Relaxed structures from a DFT study of dicobalt hexacarbonyl tert-butylacetylene adsorbed on bare Rh(111)

They can include metastable forms and reference structures, such as a clean host or a free molecule. Learned potentials proposed many of the starting structures, and made any amorphous part.

A slab (C12Co2H10O6Rh64), relaxed in r2SCAN+rVV10 with the first 32 atoms held:
94
Lattice="10.7142 0 0 -5.3571 9.2788 0 0 0 30" pbc="T T F"
Rh 0 1.546 5
Rh 2.679 1.546 5
Rh 5.357 1.546 5
Rh 8.036 1.546 5
Rh -1.339 3.866 5
Rh 1.339 3.866 5
Rh 4.018 3.866 5
Rh 6.696 3.866 5
Rh -2.679 6.186 5
Rh 0 6.186 5
Rh 2.679 6.186 5
Rh 5.357 6.186 5
Rh -4.018 8.506 5
Rh -1.339 8.506 5
Rh 1.339 8.506 5
Rh 4.018 8.506 5
Rh 1.339 0.773 7.187
Rh 4.018 0.773 7.187
Rh 6.696 0.773 7.187
Rh 9.375 0.773 7.187
Rh 0 3.093 7.187
Rh 2.679 3.093 7.187
Rh 5.357 3.093 7.187
Rh 8.036 3.093 7.187
Rh -1.339 5.413 7.187
Rh 1.339 5.413 7.187
Rh 4.018 5.413 7.187
Rh 6.696 5.413 7.187
Rh -2.679 7.732 7.187
Rh 0 7.732 7.187
Rh 2.679 7.732 7.187
Rh 5.357 7.732 7.187
Rh 8.036 0.004 9.328
Rh 1.348 2.314 9.342
Rh 6.677 2.309 9.341
Rh 0.009 4.635 9.342
Rh 5.335 4.632 9.339
Rh 8.028 4.635 9.326
Rh -1.344 6.983 9.339
Rh 1.334 6.958 9.324
Rh 4.015 6.959 9.328
Rh 6.688 6.968 9.327
Rh 0.011 0.009 9.363
Rh 2.673 0.014 9.35
Rh 5.341 0.006 9.351
Rh -1.334 2.319 9.356
Rh 4.007 2.314 9.356
Rh 2.684 4.621 9.353
Rh -2.689 6.162 11.447
Rh 8.055 1.531 11.489
Rh -1.393 3.893 11.491
Rh 6.691 3.877 11.456
Rh 0.013 6.196 11.474
Rh 2.657 6.194 11.482
Rh 5.33 6.181 11.47
Rh 1.368 8.491 11.471
Rh 4 8.511 11.48
Rh 2.679 1.527 11.567
Rh 5.408 1.523 11.607
Rh -0.008 1.571 11.644
Rh 1.294 3.902 11.592
Rh 3.992 3.897 11.639
Rh -4.042 8.447 11.624
Rh -1.299 8.47 11.639
C 1.491 1.714 13.173
C 0.736 2.888 13.251
H -1.263 4.78 13.429
C -4.008 7.859 13.485
C 5.798 1.742 13.564
Co 4.053 2.274 13.634
C 4.098 4.152 13.602
C -1.182 8.147 13.565
Co -2.704 9.233 13.774
H 8.686 3.183 13.88
H 1.338 1.028 14.079
O 6.759 1.58 14.228
C -1.335 3.971 14.193
O 6.203 7.034 14.155
O 4.137 5.055 14.347
O -0.467 7.513 14.256
H 1.08 5.332 14.375
C 0.046 3.412 14.508
H -0.681 1.446 15.129
H -1.778 4.469 15.061
C 0.923 4.528 15.098
C 3.911 2.257 15.357
H 1.896 4.145 15.403
C -0.124 2.291 15.544
C -2.684 8.959 15.489
H 0.838 1.941 15.923
H 0.427 4.95 15.974
H -0.688 2.673 16.396
O 3.877 2.316 16.502
O -2.677 8.694 16.6

The free adsorbate (C12Co2H10O6), relaxed in r2SCAN+rVV10:
30
C12Co2H10O6
C -1.709 2.008 -0.95
C -1.385 1.325 0.387
C -0.744 2.339 1.338
C -2.68 0.773 1.007
C -0.486 0.17 0.152
C -0.327 -1.078 0.043
Co 0.79 -2.578 -0.418
C 1.69 -2.68 1.102
O 2.332 -2.807 2.039
C 0.938 -2.143 -2.128
O 1.073 -1.958 -3.248
C 0.789 -4.3 -0.713
O 0.757 -5.426 -0.902
Co 1.532 -0.116 -0.242
C 1.426 0.915 -1.669
O 1.454 1.651 -2.548
C 1.974 0.527 1.348
O 2.319 1.02 2.323
C 3.122 -0.741 -0.607
O 4.18 -1.106 -0.847
H -2.434 2.807 -0.779
H -2.138 1.298 -1.659
H -0.82 2.448 -1.398
H 0.18 2.737 0.917
H -1.434 3.169 1.502
H -0.515 1.887 2.304
H -3.157 0.058 0.336
H -2.474 0.276 1.956
H -3.377 1.593 1.189
H -0.874 -2.066 0.164

A slab (C12Co2H10O6Rh64), relaxed in rev-vdW-DF2 with the first 32 atoms held:
94
Lattice="10.7806 0 0 -5.3903 9.3363 0 0 0 30.186" pbc="T T F"
Rh 0 1.556 5.031
Rh 2.696 1.556 5.031
Rh 5.39 1.556 5.031
Rh 8.086 1.556 5.031
Rh -1.347 3.89 5.031
Rh 1.347 3.89 5.031
Rh 4.043 3.89 5.031
Rh 6.737 3.89 5.031
Rh -2.696 6.224 5.031
Rh 0 6.224 5.031
Rh 2.696 6.224 5.031
Rh 5.39 6.224 5.031
Rh -4.043 8.559 5.031
Rh -1.347 8.559 5.031
Rh 1.347 8.559 5.031
Rh 4.043 8.559 5.031
Rh 1.347 0.778 7.232
Rh 4.043 0.778 7.232
Rh 6.737 0.778 7.232
Rh 9.433 0.778 7.232
Rh 0 3.112 7.232
Rh 2.696 3.112 7.232
Rh 5.39 3.112 7.232
Rh 8.086 3.112 7.232
Rh -1.347 5.447 7.232
Rh 1.347 5.447 7.232
Rh 4.043 5.447 7.232
Rh 6.738 5.447 7.232
Rh -2.696 7.78 7.232
Rh 0 7.78 7.232
Rh 2.696 7.78 7.232
Rh 5.39 7.78 7.232
Rh 0.011 0.01 9.426
Rh 2.689 0.013 9.413
Rh 5.374 0.007 9.415
Rh 8.085 0.005 9.387
Rh -1.343 2.334 9.411
Rh 1.355 2.329 9.402
Rh 4.031 2.33 9.419
Rh 6.718 2.323 9.402
Rh 0.008 4.664 9.4
Rh 2.7 4.651 9.415
Rh 5.367 4.661 9.399
Rh 8.077 4.665 9.384
Rh -1.353 7.028 9.4
Rh 1.341 7.003 9.383
Rh 4.038 7.004 9.385
Rh 6.729 7.012 9.388
Rh 6.734 3.901 11.529
Rh -2.704 6.203 11.52
Rh 0.011 6.234 11.542
Rh 5.364 6.22 11.533
Rh 1.377 8.545 11.542
Rh 2.693 1.539 11.637
Rh 8.107 1.543 11.555
Rh -1.4 3.917 11.555
Rh 2.673 6.234 11.551
Rh 4.025 8.563 11.553
Rh 5.442 1.535 11.686
Rh -0.01 1.581 11.715
Rh 1.3 3.929 11.661
Rh 4.018 3.925 11.711
Rh -4.066 8.499 11.702
Rh -1.308 8.523 11.712
C 1.495 1.738 13.251
C 0.732 2.912 13.332
H -1.295 4.787 13.518
C -4.041 7.924 13.582
C 5.82 1.742 13.657
Co 4.06 2.293 13.718
C 4.13 4.185 13.686
C -1.171 8.232 13.656
Co -2.717 9.31 13.851
H 8.732 3.185 14.008
H 1.341 1.044 14.16
C -1.348 3.983 14.3
O 6.227 7.123 14.284
O 6.761 1.573 14.356
O 4.184 5.085 14.444
O -0.443 7.627 14.37
H 1.056 5.378 14.461
C 0.046 3.433 14.599
H -0.665 1.449 15.228
H -1.779 4.495 15.177
C 0.92 4.56 15.185
C 3.933 2.292 15.456
H 1.91 4.189 15.478
C -0.109 2.307 15.64
C -2.702 9.035 15.58
H 0.864 1.964 16.022
H 0.428 4.973 16.079
H -0.677 2.688 16.502
O 3.919 2.365 16.609
O -2.701 8.769 16.699

A slab (C12Co2H10O6Rh64), relaxed in vdW-DF2 with the first 32 atoms held:
94
Lattice="11.1738 0 0 -5.5869 9.6768 0 0 0 31.287" pbc="T T F"
Rh 0 1.612 5.214
Rh 2.794 1.612 5.214
Rh 5.587 1.612 5.214
Rh 8.381 1.612 5.214
Rh -1.396 4.032 5.214
Rh 1.396 4.032 5.214
Rh 4.19 4.032 5.214
Rh 6.983 4.032 5.214
Rh -2.794 6.451 5.214
Rh 0 6.451 5.214
Rh 2.794 6.451 5.214
Rh 5.587 6.451 5.214
Rh -4.19 8.871 5.214
Rh -1.396 8.871 5.214
Rh 1.396 8.871 5.214
Rh 4.19 8.871 5.214
Rh 1.396 0.806 7.495
Rh 4.19 0.806 7.495
Rh 6.983 0.806 7.495
Rh 9.777 0.806 7.495
Rh 0 3.226 7.495
Rh 2.794 3.226 7.495
Rh 5.587 3.226 7.495
Rh 8.381 3.226 7.495
Rh -1.396 5.645 7.495
Rh 1.396 5.645 7.495
Rh 4.19 5.645 7.495
Rh 6.983 5.645 7.495
Rh -2.794 8.064 7.495
Rh 0 8.064 7.495
Rh 2.794 8.064 7.495
Rh 5.587 8.064 7.495
Rh 8.381 0.002 9.717
Rh -1.392 2.415 9.723
Rh 6.953 2.402 9.741
Rh 0.02 4.83 9.731
Rh 5.56 4.824 9.736
Rh 8.374 4.836 9.713
Rh -4.197 7.274 9.728
Rh -1.404 7.291 9.741
Rh 1.392 7.257 9.711
Rh 4.187 7.252 9.714
Rh 0.029 0.015 9.776
Rh 2.79 0.024 9.791
Rh 5.56 0.013 9.764
Rh 1.414 2.414 9.752
Rh 4.175 2.41 9.784
Rh 2.8 4.806 9.761
Rh 6.995 4.041 11.933
Rh -1.449 4.053 11.928
Rh -2.796 6.418 11.927
Rh 5.564 6.444 11.929
Rh 0.015 6.456 11.939
Rh 1.435 8.855 11.946
Rh 8.423 1.602 11.952
Rh 2.777 6.461 11.964
Rh 4.173 8.858 11.963
Rh -0.024 1.609 12.082
Rh 5.65 1.58 12.144
Rh 2.745 1.612 12.21
Rh 1.342 4.117 12.164
Rh 4.166 4.063 12.185
Rh -4.21 8.793 12.183
Rh -1.337 8.822 12.175
C 1.287 1.941 13.735
C 0.907 3.258 13.938
C 6.104 1.757 14.175
C 4.49 4.32 14.19
C -4.246 8.337 14.165
C -1.189 8.463 14.186
Co 4.352 2.402 14.289
H -1.161 5.155 14.345
Co -2.719 9.546 14.372
H 1.189 1.217 14.554
O 7.072 1.549 14.822
H -1.771 3.543 14.814
O 4.668 5.234 14.912
H 1.328 5.81 14.917
O 6.274 7.672 14.885
O -0.45 7.844 14.876
C -1.097 4.359 15.092
C 0.363 3.853 15.256
C 1.267 5.045 15.693
H 2.276 4.71 15.93
H -1.447 4.778 16.04
H -0.294 1.94 16.139
C 4.184 2.425 16.068
C -2.784 9.48 16.162
C 0.359 2.782 16.386
H 1.36 2.405 16.596
H 0.841 5.506 16.588
O 4.152 2.517 17.218
H -0.02 3.237 17.304
O -2.83 9.345 17.306
